First-principles data

clean monoclinic ZrO<sub>2</sub>(-111) slab, surface Zr atom (bonded to 6 O, and to Cl of the adsorbate; 1.3 Å below the adsorbate-free surface's top heavy atom; one of 2 alike) beside reacted Cl2 (split into Cl (on O) and Cl (on Zr)), surface coverage 0.75 nm⁻² by HSE06 ΔSCF on r²SCAN+rVV10 geometries (remark: its lab check passed, but had no case like this; its calibration, in a metal, may not carry over; other products may be lower; less sure for a transition metal in a compound) -> Zr 3d5/2 core ionization energy (relative to the vacuum level of the surface with no adsorbate, calibrated using one experimental peak) 186.84 eV
(101) surface of α-cristobalite SiO<sub>2</sub> with a single-silanol density of 4.9 nm⁻², Zr atom (in C16H42N4Zr; bonded to 4 N, and to O of the surface) of reacted Zr(NEt2)4 (turned into C16H42N4Zr (with H2 from the slab, on O)), surface coverage 0.61 nm⁻² by r²SCAN ΔSCF on r²SCAN+rVV10 geometries (remark: its lab check passed, but had no case like this; its calibration, in a metal, may not carry over; other products may be lower; less sure for a transition metal in a compound) -> Zr 3d5/2 core ionization energy (relative to the vacuum level of the surface with no adsorbate, calibrated using one experimental peak) 186.95 eV